Computed values

## Ge1 Pb1 (F-43m)
PET-OMAD-S (machine-learned potential) results
bulk modulus B: 39 GPa